First-principles data

1. LaNi4Au (P-6m2), point defect V_La^0, 36-atom supercell, referenced to the pure elements: BEEF-vdW (remark: doubtful: it includes the strain energy of another functional's geometry) energy of formation 3.33 eV